First-principles data

amorphous InGaZnO4 of low density (5.53 g/cm³), O atom (bonded to 2 In and 2 Zn; 3.74 Å from the defect) at interstitial H (charge +1; as a hydroxyl; nearest metals Zn at 2.4 Å, Ga at 2.6 Å, Ga at 2.6 Å, In at 3.1 Å and Zn at 3.2 Å) by DFT (r2SCAN) (remark: not checked against measurements; a learned potential made the glass; without the cell's charged background, about 0.2 eV higher per unit of positive charge; with the core hole its sign may differ) => initial-state chemical shift of the O 1s binding energy from its mean in the defect-free film -0.07 eV, O 1s binding energy shift in the initial-state approximation, relative to the same atom without the defect 0.12 eV